| compound | space group | system | theory | remark | minimum Xe ion energy to give the threshold recoil (for any lasting damage) [eV] | minimum electron energy to give the threshold recoil (for any lasting damage) [keV] |
|---|---|---|---|---|---|---|
| Si3N4 | - | recoil event initiated on the nitrogen sublattice, β-Si3N4 lattice, site on a triad axis, 3-fold coordinated by Si, cell size 182 atoms, temperature 0 K, recoil ca. 3° off a neighbour-to-site bond vector, aimed 58° off a bonded neighbour, inclined 92° to the c direction, N atom at a lateral offset of 1.2 Å and a forward distance of 2.5 Å | r2SCAN molecular dynamics | not checked against measurements; from the kinematics of one head-on collision with a free atom | 47.1 | 95.7 |
| Al2O3 | - | recoil event initiated on the oxygen sublattice, corundum lattice, primary knock-on atom with 4 bonds to Al, 190-atom simulation cell at 0 K, initial velocity along [-0.77 -0.23 1 0.05], 53° off the direction of a bond partner, impact parameter 0.6 Å for the O atom 2.5 Å ahead | r2SCAN molecular dynamics | this method missed its lab check in oxides; from the kinematics of one head-on collision with a free atom | 61.2 | 151 |
| Si | Fd-3m | recoil event initiated on the silicon sublattice, PKA coordinated by 4 Si, 144-atom supercell, 0 K, recoil direction [-1 0.19 0], 47° from the direction to a bonded neighbor, impact parameter 1.5 Å with the Si atom 4.3 Å ahead | r2SCAN molecular dynamics | not checked against measurements; may be too low, as the damage wasn't relaxed; from the kinematics of one head-on collision with a free atom | 37.2 | 226 |
| C | Fd-3m | recoil event initiated on the carbon sublattice, 184-atom cell, T = 0 K, struck atom bound to 4 C atoms, initial momentum tilted about 3° from [111] and 3° from the direction of a bonding partner, C atom 1.5 Å forward along the recoil axis at a lateral offset of 0.1 Å | r2SCAN molecular dynamics | not checked against measurements; from the kinematics of one head-on collision with a free atom | 111 | 162 |
| MoS2 | - | recoil event initiated on the sulfur sublattice, polytype 2H, knock-on atom with 3 bonds to Mo, 150-atom box at 0 K, r2SCAN+rVV10 cell parameters, knock-on direction roughly 3° from [000-1] and 128° away from heading toward a bonded neighbor, Mo atom 4.7 Å ahead lying 0.2 Å off the launch axis | r2SCAN molecular dynamics | not checked against measurements; from the kinematics of one head-on collision with a free atom | 12.6 | 105 |